Simulation summary

We ran DD-PBE0 on HSE06 geometries on the antimony-zinc pair (Sb_Sn–Zn_Sn) in rutile tin(IV) oxide (P4₂/mnm) (charge 0, spin 1/2, about Cs symmetry, nucleus: Sn with 6 O at 2.06 to 2.08 Å, 4.8 Å from the atom with the most spin, mean of 2 alike) (remark: the isotropic part lacks core polarization) and found that its isotropic component of the tin-119 hyperfine tensor is 12.1 MHz and its anisotropic ¹¹⁹Sn hyperfine coupling constant b (A∥ = a + 2b) is -0.79 MHz.